DFT results

The (010) facet of potassium tetrafluoromanganate(III) in P2₁/c (3.8 Å film) was studied in DFT-HSE06, where its magnetic moment per atom equals 0.7 Bohr magnetons per atom.
Within DFT-HSE06, a (112̄0) slab of SrRh₂Zn (about 11 Å thick (on the ordered crystal's own axes), with Co for the outermost Rh) is found to have a magnetic moment per atom of 0.4 Bohr magnetons per atom.
the ZrCoPt₂ (100) surface in I4/mmm (7.8 Å film) was studied in AM05, where its magnetic moment per atom equals 0.3 Bohr magnetons per atom.
the TiCrAlC (112̄0) surface in P6̄m2 (7.3 Å film) was studied in DFT-PBEsol, where its magnetic moment per atom equals 0.1 Bohr magnetons per atom.
Within DFT-r2SCAN, a (101̄0) slab of Sc₆MnAs₂ (about 12 Å thick (on the ordered crystal's own axes), with La for the outermost Sc) is found to have a magnetic moment per atom of 0.0 Bohr magnetons per atom.
Within DFT-PBEsol, a (100) slab of ScHfCu (about 8 Å thick, with Au for the outermost Cu) (remark: doubtful) is found to have a magnetic moment per atom of 0.1 Bohr magnetons per atom.
the Fe₅Ga (100) surface in C2/m (3.4 Å film) was studied in DFT-PBEsol, where its magnetic moment per atom equals 2.2 Bohr magnetons per atom.
Within DFT-PBEsol, the TaCoNi (100) surface in I4mm (7.8 Å film) is found to have a magnetic moment per atom of 0.1 Bohr magnetons per atom.
Within DFT-PBEsol, RbNa₂NiO₂ in I4/mmm is found to have a magnetic moment per atom of 0.2 Bohr magnetons per atom.
Within PBEsol+SOC, the B1 americium monophosphide (110) surface (8.0 Å film) is found to have a magnetic moment per atom of 2.8 Bohr magnetons per atom.
the NaVF₄ (001) surface in P2₁/c (7.3 Å film) was studied in DFT-HSE06, where its magnetic moment per atom equals 0.3 Bohr magnetons per atom.
the Mn₃Rh (111) surface in Pm3̄m (10.3 Å film) was studied in DFT-HSE06, where its magnetic moment per atom equals 1.7 Bohr magnetons per atom.
A (100) slab of Y₄ScSb₅ (about 14 Å thick ({310} on the underlying cubic axes), with Dy for the outermost Y) was studied in DFT-PBEsol, where its magnetic moment per atom equals 0.3 Bohr magnetons per atom.
Within DFT (LDA), the Cr₂As (100) surface in P4/nmm (5.2 Å film) (remark: doubtful) is found to have a magnetic moment per atom of 1.2 Bohr magnetons per atom.
Within HSE06+D3(BJ), a 2D slab of V₂Sn₃S₁₀ in C2/m (2 layers) is found to have a magnetic moment per atom of 0.1 Bohr magnetons per atom.
Within DFT-HSE06, the La₂Cr₂CSi₂ (100) surface in I4/mmm (6.0 Å film) is found to have a magnetic moment per atom of 1.0 Bohr magnetons per atom.
Within DFT-PBEsol, the ScMnGe (001) surface in I4/mmm (20.1 Å film) is found to have a magnetic moment per atom of 0.5 Bohr magnetons per atom.
PbMn₂Br₆ in C2/m was studied in PBEsol+U+SOC, where its magnetic moment per atom equals 1.1 Bohr magnetons per atom.
Within DFT-r2SCAN, ThNp3O4Se4 in I4mm is found to have a magnetic moment per atom of 0.8 Bohr magnetons per atom.
PtNi₆Zn₂ in C2/m was studied in DFT-HSE06, where its magnetic moment per atom equals 0.5 Bohr magnetons per atom.
Within HISS, the CoCu₄Al₅ (010) surface in C2/m (4.0 Å film) is found to have a magnetic moment per atom of 0.2 Bohr magnetons per atom.
Pd₂Co₂Ni₂SiGe₂ in Pm was studied in SOGGA, where its magnetic moment per atom equals 0.1 Bohr magnetons per atom.
the Fr₃FeF₆ (110) surface in Fm3̄m (10.1 Å film) was studied in r2SCAN+rVV10, where its magnetic moment per atom equals 0.5 Bohr magnetons per atom.
Within SCAN+rVV10, CrMo3Fe2 in Amm2 (remark: doubtful) is found to have a magnetic moment per atom of 0.7 Bohr magnetons per atom.
Within DFT-r2SCAN, the Eu₂CN₂Cl₂ (100) surface in C2/m (4.7 Å film) is found to have a magnetic moment per atom of 2.0 Bohr magnetons per atom.
Within TASK, D03 Mg₃Pr is found to have a magnetic moment per atom of 0.6 Bohr magnetons per atom.
A (110) slab of ScAu (about 14 Å thick, with Mn for the outermost Sc) was studied in optB88-vdW, where its magnetic moment per atom equals 0.7 Bohr magnetons per atom.
Within DFT-PBEsol, Sr₂UCoO₆ in Fm3̄m (remark: doubtful) is found to have a magnetic moment per atom of 0.3 Bohr magnetons per atom.
Within DFT (LDA), a (0001) slab of RhPd (about 9 Å thick ({0001} on the underlying hexagonal axes), with Ni for the outermost Pd) is found to have a magnetic moment per atom of 0.4 Bohr magnetons per atom.
The (110) surface of Fe4PdNi5 in Pmmm (4.1 Å film) was studied in PBEsol+SOC, where its magnetic moment per atom equals 1.6 Bohr magnetons per atom.
Within DFT-r2SCAN, BaLaFeO₄ in I4mm is found to have a magnetic moment per atom of 0.7 Bohr magnetons per atom.
The (110) surface of Sc5Co4Ga in P4/mmm (4.4 Å film) was studied in HSEsol, where its magnetic moment per atom equals 0.4 Bohr magnetons per atom.